First-principles data

Calculations on tetragonal Tl<sub>3</sub>BiTe in #129 with r²SCAN yield a crystal density of 9.44 g/cc, a decomposition energy ΔE<sub>d</sub> (compound minus competing phases) of 67 meV atom⁻¹, a crystal binding energy relative to isolated atoms of 2.32 eV/atom and a DOS at E<sub>F</sub> of 0.48 per eV per atom.
Calculations on tetragonal BeGa<sub>2</sub>S<sub>4</sub> in #121 with PBEsol yield a magnetization M of 0.00 μB/atom.
Calculations on AcIn3Al8Sb12 in P1 with HSEsol yield a theoretical band gap including spin-orbit coupling of 0.80 eV, a crystal density of 5.07 g/cc and a decomposition energy ΔE<sub>d</sub> (compound minus competing phases) of 88 meV atom⁻¹.
Calculations on an orthorhombic BiGaO<sub>3</sub>(0 1 0) slab in #54 with r²SCAN yield a surface energy of 0.59 J/m².
Calculations on hexagonal YInO<sub>3</sub> in #185 with r²SCAN+rVV10 yield a shear modulus μ of 64 GPa and a Young modulus of 170 GPa.
With HSE06, we obtain for Cs3Tb2Br9 in R-3c (remark: 4f levels left out) a theoretical minimum direct energy gap of 5.11 eV and a theoretical band gap including spin-orbit coupling of 5.06 eV.
With r²SCAN+rVV10, we obtain for orthorhombic Li<sub>2</sub>GeTe<sub>3</sub> in #36 a shear modulus μ of 9 GPa and a Young modulus of 24 GPa.
Calculations on a tetragonal MnRh<sub>4</sub>(1 2 1) slab in #87 with r²SCAN yield a work function of 4.88 eV.
With a fit to the RPA's screening (on r²SCAN's bands), we obtain for hexagonal GeSb4Te7 in P-3m1 an inverse screening length of 1.17 Å⁻¹.
Calculations on trigonal CaZn<sub>2</sub>P<sub>2</sub> in #164 with HSE06 yield a theoretical electronic band gap of 1.51 eV.
With r²SCAN+U, we obtain for CdCl2-type NiO<sub>2</sub> a crystal density of 4.89 g/cc and a decomposition energy ΔE<sub>d</sub> (compound minus competing phases) of 144 meV atom⁻¹.
With HSE06+D3, we obtain for monoclinic Sb<sub>3</sub>PSe<sub>6</sub> in #11 a magnetization M of 0.00 μB/atom.